| Formula | Symmetry | Theory | Result |
|---|---|---|---|
| rhombohedral CeNaTe₂ | #166 | r2SCAN+rVV10 | ab-plane effective electron mass 12 m_0 |
| monoclinic Cr₂ScNa₃Te₆ | #12 | r2SCAN+rVV10 | m_e* along a 1.8 m_0; electron effective mass along b 1.9 m_0 |